Experimentally, Al (Fm-3m) has a bulk modulus of 76 GPa (fcc, 298 K, from elastic constants).
Q: What does vdW-DF-cx give for Al (aluminium)?
A: The bulk elastic modulus is 80 GPa.